Simulation summary

| Formula | Symmetry | Functional | Formation energy [eV atom⁻¹] |
|---|---|---|---|
| GeInLa2 | Amm2 | DFT (r2SCAN) | -0.80 |
| ordered SrCu2Ge1.5Si0.5 | P-4m2 | DFT (r2SCAN) | -0.34 |
| YBi2NiO6 | R3 | r2SCAN+U | -1.82 |
| AlSbSn2V12 | Pmmm | DFT (r2SCAN) | -0.16 |
| CrMg14Zn | Amm2 | DFT (r2SCAN) | 0.04 |
| BeO3Sr2 | Cmce | DFT (r2SCAN) | -2.97 |
| C13H11N3O2 | Cc | r2SCAN+rVV10 | -0.01 |
| Br6Li2U | C2/m | r2SCAN+U | -1.66 |